First-principles data

[N12] CsLiSnS2 (C2/m): relative permittivity εr (electronic contribution, averaged over directions) = 4.867, isotropically averaged refractive index n(λ → ∞) = 2.206
[SOGGA11] ordered Mg2Sn0.5Si0.5O4 (F-43m): relative permittivity εr (electronic contribution, averaged over directions) = 3.359, isotropically averaged refractive index n(λ → ∞) = 1.833, Δn (ne − no) = 0.000
[DFT (r2SCAN)] ordered Cd0.8Mg0.2S0.8Se0.2 (R3m), (11-20) plane strained biaxially by +2.4% (remark: doubtful): relative permittivity εr (electronic contribution, averaged over directions) = 5.327, isotropically averaged refractive index n(λ → ∞) = 2.308
[DFT (r2SCAN)] ordered Cd0.5Zn0.5Te (I-42d): relative permittivity εr (electronic contribution, averaged over directions) = 7.733, isotropically averaged refractive index n(λ → ∞) = 2.781
[DFT (PBEsol)] LiBaIrH6 (F-43m): relative permittivity εr (electronic contribution, averaged over directions) = 4.062, isotropically averaged refractive index n(λ → ∞) = 2.015, Δn (ne − no) = 0.000, lowest q = 0 optical phonon frequency ν_opt (minus sign if imaginary) = 33.37 cm^-1
[DFT (PBEsol)] SrTaNO2 (P4mm) (remark: doubtful): relative permittivity εr (electronic contribution, averaged over directions) = 6.084, isotropically averaged refractive index n(λ → ∞) = 2.466
[DFT (PBEsol)] TlHfS2Cl (P2_1/m), -1.5% [010] uniaxial strain (remark: doubtful): relative permittivity εr (electronic contribution, averaged over directions) = 7.295, isotropically averaged refractive index n(λ → ∞) = 2.701
[r2SCAN+D3(BJ)] AsTaO4 (I4_1/a): relative permittivity εr (electronic contribution, averaged over directions) = 7.484, isotropically averaged refractive index n(λ → ∞) = 2.736, Δn (ne − no) = -0.316
[DFT-LDA] LiICl2 (P63/mmc) (remark: doubtful): relative permittivity εr (electronic contribution, averaged over directions) = 4.047, isotropically averaged refractive index n(λ → ∞) = 2.012
[DFT (PBEsol)] Li2YSbTe2Se2 (P2/m) (remark: doubtful): relative permittivity εr (electronic contribution, averaged over directions) = 11.37, isotropically averaged refractive index n(λ → ∞) = 3.372
[DFT (r2SCAN)] CsBrF2 (Pnnm): relative permittivity εr (electronic contribution, averaged over directions) = 2.274, isotropically averaged refractive index n(λ → ∞) = 1.508
[DFT (r2SCAN)] Sr5MgSe4S2 (C2/m): relative permittivity εr (electronic contribution, averaged over directions) = 4.743, isotropically averaged refractive index n(λ → ∞) = 2.178
[DFT (r2SCAN)] FrRbKNaOBr2 (Imm2): relative permittivity εr (electronic contribution, averaged over directions) = 2.800, isotropically averaged refractive index n(λ → ∞) = 1.673
[DFT (PBEsol)] CuZn2AlTe4 (I-42m) (remark: doubtful): relative permittivity εr (electronic contribution, averaged over directions) = 9.612, average lattice thermal conductivity at room temperature = 12.26 W/(m·K), lattice thermal conductivity κ⊥ (normal to c) at room temperature = 12.32 W/(m·K), c-axis lattice thermal conductivity at room temperature = 12.12 W/(m·K), average lattice thermal conductivity of the isotopically pure crystal at room temperature = 12.61 W/(m·K), isotropically averaged refractive index n(λ → ∞) = 3.100
[DFT (r2SCAN)] orthorhombic ZnSiN2 (Pna21): relative permittivity εr (electronic contribution, averaged over directions) = 4.793, isotropically averaged refractive index n(λ → ∞) = 2.189 [experiment: ZnSiN2 (Pna21): refractive index 2.179 (film, at 676.4 nm, in the basal plane, TE min guided mode, assumed to be n_x)]
[DFT (PBEsol)] RbAuF6 (R-3m), using the CsAuF6 cell parameters: relative permittivity εr (electronic contribution, averaged over directions) = 2.223, isotropically averaged refractive index n(λ → ∞) = 1.491, Δn (ne − no) = 0.033, lowest q = 0 optical phonon frequency ν_opt (minus sign if imaginary) = 19.59 cm^-1